Computed values

Crystal & System & Functional & Remark & Thermodynamic threshold (T = 0 K) [eV] \\
\hline
gas-phase dissociative electron attachment e⁻ + MoPhF5 → MoF5⁻ + Ph & - & r²SCAN-D4//ωB97X-D3(BJ) & not checked against measurements & -1.23 \\
the gas-phase dissociative ionization e⁻ + Rh(PF3)4 → Rh(PF3)3⁺ + PF3 + 2 e⁻ & - & PBE0-D3(BJ)//ωB97X-D3(BJ) & not checked against measurements & 8.72 \\
reaction CH2Cl2(g) + e⁻ → CH2Cl⁻(g) + Cl(g) & - & ωB97M-V//ωB97X-D3(BJ) & not checked against measurements & 2.70 \\
the gas-phase dissociative electron attachment e⁻ + In(OMe) → In + OCH3⁻ & - & r²SCAN-D4//ωB97X-D3(BJ) & not checked against measurements & 1.89 \\
the gas-phase dissociative electron attachment e⁻ + MoCl(CO)5 → MoCl(CO)4⁻ + CO & - & ωB97M-V//ωB97X-D3(BJ) & not checked against measurements & -2.18 \\
gas-phase dissociative electron attachment e⁻ + WCl5(OEt) → WCl4(OEt)⁻ + Cl & - & B2GP-PLYP-D3(BJ)//ωB97X-D3(BJ) & not checked against measurements & -0.15 \\
polar dissociation of an isolated HfCl(OH) molecule to Hf(OH)⁺ and Cl⁻ by electron impact & - & PBE0-D3(BJ)//ωB97X-D3(BJ) & not checked against measurements; the spin-orbit correction may lower a closed shell slightly too much & 7.99 \\
gas-phase ion-pair formation e⁻ + NiCl2(thf) → NiCl(thf)⁺ + Cl⁻ + e⁻ & thf: tetrahydrofuran & B2GP-PLYP-D3(BJ)//ωB97X-D3(BJ) & not checked against measurements & 7.22 \\
the gas-phase dissociative electron attachment e⁻ + MoCl3(NCMe)2 → MoCl2(NCMe)2 + Cl⁻ & NCMe: acetonitrile & r²SCAN-D4//ωB97X-D3(BJ) & not checked against measurements & -0.03 \\
gas-phase ion-pair formation e⁻ + PCl2(NHMe) → PCl(NHMe)⁺ + Cl⁻ + e⁻ & - & B2GP-PLYP-D3(BJ)//ωB97X-D3(BJ) & not checked against measurements & 6.76 \\
gas-phase dissociative electron attachment e⁻ + MeNH2 → NHMe⁻ + H & parent molecule: methylamine & B2GP-PLYP-D3(BJ)//ωB97X-D3(BJ) & not checked against measurements & 3.76 \\
the gas-phase dissociative ionization e⁻ + Al(nPr)Cl → AlCl + nPr⁺ (rearranged) + 2 e⁻ & - & r²SCAN-D4//ωB97X-D3(BJ) & not checked against measurements & 8.64 \\
the gas-phase dissociative ionization e⁻ + SnMe3(vinyl) → SnMe2(vinyl) + CH3⁺ + 2 e⁻ & - & r²SCAN-D4//ωB97X-D3(BJ) & not checked against measurements & 12.80 \\
gas-phase ion-pair formation e⁻ + ZnHEt → ZnEt⁺ + H⁻ + e⁻ & - & CCSD(T)//ωB97X-D3(BJ) & not checked against measurements & 9.58 \\
gas-phase dissociative electron attachment e⁻ + SiEt4 → SiEt3 + C2H5⁻ & - & PBE0-D3(BJ)//ωB97X-D3(BJ) & not checked against measurements & 3.97 \\
reaction IrCl3Br(g) + e⁻ → IrCl2Br⁻(g) + Cl(g) & - & PBE0-D3(BJ)//ωB97X-D3(BJ) & not checked against measurements; a ground state's spin is unsure & -0.94 \\